[HSE06 ΔSCF on r2SCAN geometries] ordered Hf0.5Zr0.5O2 in Pc, Si–F complex (SiHf–FO), polar orthorhombic phase, Hf and Zr in alternate (001) planes, charge -1, on the O site with 2 Hf at 2.13 to 2.25 Å and 2 Zr at 2.13 to 2.26 Å, atom: F with 1 Hf at 2.10 Å, 2 Zr at 2.17 to 2.35 Å and 3 O at 2.43 to 2.51 Å, part of the defect (remark: such values missed their lab check, which had only other elements): F 1s core-level binding energy shift relative to substitutional F on the O site in charge state +1 = -0.84 eV
[RPBE-D3//r2SCAN+rVV10] AlMe2Cl adsorbed on fluorinated monoclinic HfO2(-111), with 18.3 F per nm², molecular adsorption, coverage 0.76 nm⁻² (remark: not checked against measurements; the surface is metastable, as it has a lower form; a bond of the surface opens): E_ad with ½ E([AlMe2Cl]2) as the gas-phase reference = -0.34 eV
[scalar-relativistic LDA] Se–Sr pair (neutral atoms, isolated), lowest-energy state found, with respect to the isolated atoms (remark: not checked against measurements): two-body interaction energy at 0.7 Å separation = 634.7 eV, two-body interaction energy at 0.8 Å separation = 387.7 eV, two-body interaction energy at 0.9 Å separation = 249.9 eV, two-body interaction energy at 1 Å separation = 165.7 eV, two-body interaction energy at 1.1 Å separation = 110.8 eV, two-body interaction energy at 1.2 Å separation = 74.11 eV
[HSE06-D3(BJ)//r2SCAN+rVV10 with a CCSD(T) cluster correction] β-Si3N4(0001) with surface group densities of 6.0 nm⁻² for OH and 6.0 nm⁻² for NH, etch step (*N)2(*NH)SiF + HF(g) + H2O(g) → (*N)2SiF2···*NH2 + H2O(g) (HF adding across the Si-N back bond (to *NH), with H2O as the proton's relay), supercell cross-section 1.50 nm² (remark: r2SCAN+rVV10 missed its lab check on barriers; a higher saddle may lie on the way; a lower path may exist; the surface is metastable, as it has a lower form): activation energy E_a with respect to the adsorbed reactant state = 1.88 eV, transition state energy E_TS referenced to the free reactants = 0.88 eV, transition-state energy relative to the adsorbed products = 0.90 eV
[r2SCAN on r2SCAN+rVV10 geometries] bare (111)-oriented rhodium surface, intact adsorbed NH2, adsorbate coverage of 1.01 per nm²: work function with the adsorbate present = 4.69 eV
[r2SCAN+rVV10] bare (111)-oriented copper surface, Si atom (bonded to N and 3 C) of intact adsorbed SiMe3(NMe2), adsorbate coverage of 1.14 per nm²: interatomic distance between bonded Si and N atoms = 1.80 Å, min. Si-C bond distance = 1.86 Å, maximum bond distance r_max(Si–C) = 1.88 Å, height above the topmost non-hydrogen atom of the adsorbate-free surface = 3.5 Å
[r2SCAN+rVV10] C2H4 adsorbed on Ru(0001), with a quarter layer of O in hcp hollows (2×2), coverage 0.99 per nm², intact (remark: not checked against measurements): adsorption energy E_ads (negative = exothermic) = -1.33 eV
[PBEsol ΔSCF on r2SCAN+rVV10 geometries] pristine α-Al2O3(0001), surface O atom (bonded to 3 Al, and to Al of the adsorbate; 0.2 Å below the adsorbate-free surface's top heavy atom; one of 3 alike) beside intact adsorbed AlMe2(OiPr), adsorbate coverage of 0.73 per nm² (remark: its lab check passed, but had no case like this; at best metastable, as a reacted form is lower): O 1s XPS binding energy referred to the vacuum level of the surface before adsorption and calibrated to a single measured peak = 536.30 eV, O 1s CLS relative to the substrate component = 0.84 eV
[PBE0-D3(BJ)//ωB97X-D3(BJ)] gaseous HfH2Cl2, name: dichlorodihydridohafnium (remark: not checked against measurements): vertical ionization potential = 10.96 eV, adiabatic ionization energy (rearranged cation) = 9.03 eV, electron affinity (vertical) = 0.69 eV, EA_ad = 0.89 eV, anion vertical electron detachment energy (VEDE) = 1.48 eV
[RPBE//rev-vdW-DF2] formation of SiClI* and an adsorbed chlorine atom from SiCl2I* on silicon-terminated C49-type TiSi2(021) (Miller indices for a < c < b) (remark: not checked against measurements; the surface itself rearranges; a bond is so stretched that an adsorbate may be little more than its pieces): reaction energy with each species adsorbed separately = -0.87 eV
[harmonic transition-state theory on r2SCAN+rVV10//rev-vdW-DF2] O2* → 2 O* on Si-terminated tetragonal WSi2(112) (remark: the same calculation in rev-vdW-DF2 missed its lab check on barriers; the surface itself rearranges; it probably has a faster way to split; no saddle, as the path falls straight to the products; a reactant or product has no intact minimum): log10 of the reverse rate constant in s⁻¹ at 300 °C, per site at unit coverages = -23.5
[r²SCAN] amorphous In-Ga-Zn oxide (In:Ga:Zn = 2:1:1), O atom (bonded to 4 In; 3.79 Å from the defect) at an O vacancy holding one H (charge -1; as H on metal; the missing O was bonded to 3 In and 1 Zn; nearest metals In at 2.0 Å, In at 2.1 Å, Zn at 2.3 Å, In at 2.5 Å and Zn at 3.3 Å) (remark: such values missed their lab check; a learned potential made the glass; it may ionize in a larger cell; metals trap two of the electrons, and in HSE06 such forms are almost never as stable as charge +1; includes a lasting rearrangement of the glass; the sign means little, as η is near 1): ¹⁷O quadrupolar coupling constant C_Q = 2.29 MHz, asymmetry η_Q of the quadrupole coupling tensor = 0.96
[r2SCAN+rVV10] single lead adatom on suspended monolayer MoTe2 (1H polytype) without defects, TS for passing through the sheet: sheet deformation energy = 4.87 eV
[r2SCAN+rVV10] amorphous InGaZnO4 with 6.9 OH/nm², reaction O-H* + O-SiH2(NHtBu)* → (O)2SiH2* + tBuNH2 (later ligand exchange; following O-H* + SiH2(NHtBu)2 → O-SiH2(NHtBu)* + tBuNH2; the grafted Si is bonded to one O of the surface), periodic surface cell, 1.16 nm² (remark: not checked against measurements; one patch of a glass that a learned potential made): best-site reaction energy, products separated = 0.24 eV
[LAK on r2SCAN geometries] a-GaZnO (Ga:Zn = 1:5), Zn atom (bonded to 5 O; 3.81 Å from the defect) at an O vacancy holding one H (charge +1; as H on metal; the missing O was bonded to 1 Ga and 2 Zn; nearest metals Ga at 1.9 Å, Zn at 2.0 Å, Zn at 2.6 Å, Zn at 2.8 Å and Zn at 2.9 Å) (remark: such values missed their lab check; a learned potential made the glass; includes a lasting rearrangement of the glass): C_Q (e²qQ/h) of ⁶⁷Zn = 17.7 MHz
[HSE06-D3(BJ)//r2SCAN+rVV10] amorphous TiO2 with 4.1 OH per nm², HfCl4 adsorbed on a full inhibitor layer of trimethoxy(propyl)silane (bound by Si(nPr)(OMe)3 + H* → SiC5H13O2* + CH4O; 2.0 per nm²), less one molecule per cell,, 1.46 nm² cell (remark: not checked against measurements; one patch of a glass that a learned potential made): non-dissociative adsorption energy (negative if bound) = -2.09 eV
[HSE06 ΔSCF on r2SCAN+rVV10 geometries] pristine MgO (100) facet, surface Mg atom (bonded to 5 O, and to Cl of the adsorbate; 0.2 Å above the adsorbate-free surface's top heavy atom) beside reacted HCl (split into Cl (on Mg) and H (on O)), adsorbate coverage of 0.71 per nm² (remark: its lab check passed, but had no case like this; its calibration, in a metal, may not carry over; other products may be lower): Mg 2p3/2 XPS binding energy referred to the vacuum level of the surface before adsorption and calibrated to a single measured peak = 53.89 eV
[DFT-LDA] wurtzite-structure AlN containing 4.17 at.% beryllium and 4.17 at.% zirconium relative to total cations, unstressed, disorder represented by a single Al44Be2Zr2N48 quasirandom cell: open-circuit longitudinal sound velocity along the c axis = 10.39 km s⁻¹
[CCSD(T)//ωB97X-D3(BJ)] the gas-phase dissociative electron attachment e⁻ + LiMe → Li⁻ + CH3 (remark: not checked against measurements): thermodynamic energy threshold E_thr at 0 K = 1.41 eV
[r2SCAN+rVV10] Co (0001), bare, reaction Ru(EtCp)2 → C14H17Ru* + H* (by C-H scission; Ru(EtCp)2 = bis(ethylcyclopentadienyl)ruthenium) at a full inhibitor layer of ethanol (bound by EtOH → C2H5O* + ½ H2; 5.4 per nm²), simulation cell cross-section 1.47 nm² (remark: an unconfirmed saddle; the inhibitors move aside, over an unknown barrier): d_TS(C–H), reacting atoms = 2.03 Å, d_TS(H–Co), reacting atoms = 1.84 Å, d_TS(C–Co), reacting atoms = 3.52 Å
[PBE0-D3(BJ)//ωB97X-D3(BJ)] reaction HfCl3I(g) + e⁻ → HfCl2I⁺(g) + Cl(g) + 2e⁻ (remark: not checked against measurements): thermodynamic energy threshold E_thr at 0 K = 12.75 eV
[RPBE] germanium diffusion along the Σ5 (210)[001] symmetric tilt grain boundary in fcc aluminum (remark: the same calculation in r2SCAN missed its lab check): relative energy of substitutional Ge, referenced to the most stable Ge state there = 0.00 eV, substitutional germanium–aluminum vacancy pair energy relative to the most stable germanium state there = 0.35 eV, interstitial or interstitialcy Ge defect energy, with the most stable Ge state there as zero = 0.19 eV
[HSE06-D3(BJ)//r2SCAN+rVV10] OH-terminated α-cristobalite SiO2(101), 4.9 single SiOH/nm², reaction O-H* + SiH4 → O-SiH3* + H2 (first ligand exchange), periodic surface cell, 1.63 nm² (remark: r2SCAN+rVV10 missed its lab check on barriers): energy barrier measured from the adsorbed state = 1.62 eV, relative energy of the transition state (zero = separated reactants) = 1.35 eV, barrier for the back reaction of the adsorbed products = 2.28 eV, overall energy barrier including desorption (largest rise from any state to a later one) = 1.62 eV
[r2SCAN+rVV10] wurtzite GaN with Zn on 16.7% of the cation sites and Hf on 16.7% of the cation sites, (0001) film at 0% biaxial strain, one quasi-random Ga32Zn8Hf8N48 cell (remark: not checked against measurements): unit-cell edge length a = 3.259 Å, unit-cell edge c = 5.213 Å